| crystal | symmetry | case | method | remark | result |
|---|---|---|---|---|---|
| clean Si(001)-2×1 | - | reaction Si4H10(g) → Si2H5* + Si2H5* (dissociative adsorption; the two halves go to facing atoms of two dimer rows) at whichever two nearby dimer atoms give the lowest path (bare Si and bare Si), 2.36 nm² cell | transition-state theory on r2SCAN+rVV10 | this method missed its lab check on barriers; a lower path may exist; a state with two lone dangling bonds may have a lower, spin-polarized form | log₁₀ of the first-order rate constant for reaction from the adsorbed state, in s⁻¹, at 400 °C 8.7; log₁₀ of the first-order rate constant for reaction from the adsorbed state, in s⁻¹, at 600 °C 9.6; log₁₀ of the first-order rate constant for reaction from the adsorbed state, in s⁻¹, at 800 °C 10.2; log₁₀ of the first-order rate constant for reaction from the adsorbed state, in s⁻¹, at 1000 °C 10.5 |
| Al-N3 dangling bond near the polar Al<sub>0.25</sub>Ga<sub>0.75</sub>N/Si<sub>3</sub>N<sub>4</sub> interfaces | - | 0.7 Å into the Al0.25Ga0.75N from interface 1, the metal face, (0001), of Al0.25Ga0.75N against Si3N4, total charge 0, reaction: among the atoms of Al-H + HF, a step that breaks Al-H and N-H and forms H-H | r2SCAN+rVV10 | one path at one site in one model; a more direct path may be much lower; not checked against measurements | forward activation energy 0.30 eV; barrier height for the reverse reaction 0.47 eV |
| the gas-phase reaction Mo(NtBu)2(NMe2)2 → Mo(NtBu)2(NMe2) + NMe2 | - | - | ωB97M(2)//PBE0-D3(BJ) | not checked against measurements | BDE_298 318.1 kJ/mol |
| clean Cu(100) | - | ordered monolayer of the phosphonic acid C12H11O3P (R-PO(OH)2 → RPO3H* + ½ H2, R = biphenyl-4-yl) | BEEF-vdW on rev-vdW-DF2 geometries | not checked against measurements; a small difference, which magnifies errors; at one density or more, a proton has passed between the heads, so the equation gives their average form | ΔE<sub>rxn</sub> per additional molecule for a coverage change from 4.51 to 5.26 nm⁻² (exothermic if negative) 3.3 eV |
| alpha-alumina | R-3c | Rh substituting for Al (Rh<sub>Al</sub>), in its lowest form at each charge | DD-r2SCAN | the supercell may bias an open shell's anisotropy; not checked against measurements | gradient of formation energy against tensile biaxial strain, (001) plane, charge -1, p-type limit (E<sub>F</sub> at VBM) -344 meV/%; strain sensitivity of the defect formation energy under [100] uniaxial tensile stress, signed minimum over orientations (q = -1, Fermi level at VBM) -149 meV/%; strain coefficient of the formation energy (tension positive) for uniaxial loading along [100] with free lateral relaxation, most positive over orientations, charge -1, Fermi level at E<sub>V</sub> -92 meV/% |
| monoclinic zirconia | P2<sub>1</sub>/c | C substituting for O (C<sub>O</sub>), charge +2, spin 1, on the O site with 3 Zr at a mean 2.09 Å, about C1 symmetry, nucleus: O with 4 Zr at 2.15 to 2.28 Å, 2.67 Å from the atom with the most spin | DFT-HSE06 | this charge is never the stable one; the ground state is unsure | smallest-magnitude principal value of the ¹⁷O hyperfine tensor -3.88 MHz; ¹⁷O A-tensor eigenvalue of intermediate magnitude -4.83 MHz; largest-magnitude principal value of the ¹⁷O hyperfine tensor -11.7 MHz; core correction A<sub>1c</sub> to the ¹⁷O Fermi-contact hyperfine coupling 1.98 MHz |
| gaseous SEt | - | - | PBE0-D3(BJ) | - | interatomic distance between the central sulfur atom and the carbon atom of the ligand 1.788 Å; intrinsic atomic orbital charge on the central S 0.00 e; Bader charge of the central S atom -0.04 e |
| ZnInGaO4 | R3m | As on Zn's site, ordered model, charge +1, no free-carrier scattering, 1e20 defects/cm³, averaged over directions | HSE06 (partly with r2SCAN force constants) + T-matrix and Boltzmann transport | the same calculation in r2SCAN missed its lab check on dopants that give free carriers; the defect's scattering is probably a little low; the real, disordered material conducts heat much less well | lattice thermal conductivity (T = 300 K, boundary mean free path Λ<sub>b</sub> = 20 nm) 4.68 W/(m K); lattice thermal conductivity (T = 300 K, boundary mean free path Λ<sub>b</sub> = 100 nm) 7.18 W/(m K); lattice thermal conductivity (T = 300 K, boundary mean free path Λ<sub>b</sub> = 1000 nm) 11.1 W/(m K) |
| amorphous In-Ga-Zn-O (In:Ga:Zn = 4:2:3) | - | O atom (bonded to 2 In, 1 Ga and 1 Zn; 3.61 Å from the defect) at an O vacancy holding one H (charge +1; as H on metal; the missing O was bonded to 1 In, 1 Ga and 2 Zn; nearest metals Zn at 1.8 Å, Zn at 2.1 Å, In at 2.5 Å, Ga at 2.9 Å and Zn at 3.4 Å) | DFT-r2SCAN | such values missed their lab check; a learned potential made the glass | ¹⁷O quadrupolar coupling constant C_Q -2.60 MHz; quadrupolar asymmetry 0.87 |
| amorphous In-Ga-Zn-O (In:Ga:Zn = 3:1:1) | - | O atom (bonded to 1 In and 3 Zn; 2.65 Å from the defect) at interstitial H (charge -1; as H on metal; nearest metals In at 1.9 Å, In at 1.9 Å, Ga at 2.7 Å, Zn at 3.0 Å and Zn at 3.0 Å) | LAK on r2SCAN geometries | such values missed their lab check; a learned potential made the glass; usually not the lowest form at this charge; includes a lasting rearrangement of the glass | ¹⁷O quadrupolar coupling constant C_Q 2.58 MHz |
| 4H-SiC slab with SiO<sub>2</sub>-covered polar surfaces | - | Si atom (bonded to 4 O at 1.60 to 1.64 Å; 4.7 Å into the amorphous SiO2 from the interface at the C face (000-1) of 4H-SiC) in a stack | DFT-HSE06 | one small model of the interface | ground-state IAO charge of Si 1.82 e |
| orthorhombic Sb2Se3 | Pnma | As on Sb's site, on the 4c site with 5 Se neighbours at a mean 2.84 Å, with the pure elements as reservoirs | DFT-HSE06 | not checked against measurements | E<sub>form</sub> (E<sub>F</sub> at midgap) 0.44 eV; most stable charge state with the Fermi level at midgap 0.00 e; formation energy in the 0 charge state with the Fermi level at the valence band maximum 0.44 eV |
| benzene adsorbed on hydroxylated monoclinic HfO2(-111), with 2.3 terminal OH and 2.3 bridging OH per nm² | - | coverage 0.76 per nm², intact | r2SCAN+rVV10 | - | shortest C(adsorbate)-Hf(surface) bond length 3.07 Å |
| cubic indium phosphide | F-43m | interstitial Na at the intrinsic stacking fault on (111), charge +1 | PBEsol on rescaled r2SCAN geometries (VASP) | not checked against measurements; uncertain by about 0.005 eV from the potential step across the fault | minimum segregation energy over sites in the planar fault, for the side of the polar fault on which the defect has the lower energy, negative if bound to the fault -0.293 eV |
| Al/Sc-terminated Al<sub>3</sub>Sc(111) with one Sc atom 0.2 Å below the surface replaced by Ta | - | - | rev-vdW-DF2 | - | height h of Ta above the top atoms of the bare surface -0.47 Å; off-site displacement of Ta 0.23 Å; nearest Ta–Al separation 2.69 Å; AIM atomic charge q_Ta -0.71 e; largest atomic displacement in the host lattice 0.07 Å |
| NH<sub>2</sub>/NH-terminated amorphous Si<sub>3</sub>N<sub>4</sub> (4.3 NH<sub>2</sub>/nm², 4.3 NH/nm²) | - | reaction N-H* + MoCl5 → N-MoCl4* + HCl at a full inhibitor layer of 1,2-ethanedithiol (bound by ethanedithiol + NH2* → C2H5S2* + NH3; 3.4 per nm²), 1.16 nm² cell | optB88-vdW//r2SCAN+rVV10 | not checked against measurements; its edge-sharing tetrahedra may be unusually reactive; one patch of a glass that a learned potential made; the reference layer relaxed to a lower form; the slab has a lower form | energy of the transition state with respect to the separated reactants 1.03 eV; ΔE‡ (from the adsorbed state) 2.21 eV; E<sub>TS</sub>(inhibited) − E<sub>TS</sub>(uninhibited), each at its best site 2.05 eV; reaction energy from the separated reactants to the adsorbed products -0.07 eV; reaction energy from the separated reactants to the separated products -0.24 eV |